Computed values

diamond cubic Si [Fd-3m, cubic], defect pair of carbon on a lattice site and nitrogen at an interstitial site, charge 0, spin 1/2, about C1 symmetry, nucleus: Si with 4 Si at 2.35 to 2.37 Å, 5.09 Å from the atom with the most spin / hybrid DFT (HSE06) (remark: the isotropic part lacks core polarization) / weakest principal silicon-29 hyperfine coupling: -32.0 MHz / ²⁹Si principal hyperfine coupling constant (intermediate in magnitude): -32.2 MHz / largest-magnitude principal component of A(²⁹Si): -38.2 MHz
α-quartz SiO2, copper on the silicon site, charge +1, spin 2, about C2 symmetry, nucleus: Si with 4 O at 1.60 to 1.65 Å, 3.08 Å from the atom with the most spin, mean of 2 alike / hybrid DFT (HSE06) (remark: a lower, rearranged state exists; the isotropic part lacks core polarization) / weakest principal silicon-29 hyperfine coupling: 3.31 MHz / ²⁹Si principal hyperfine coupling constant (intermediate in magnitude): 4.41 MHz / largest-magnitude principal component of A(²⁹Si): 4.81 MHz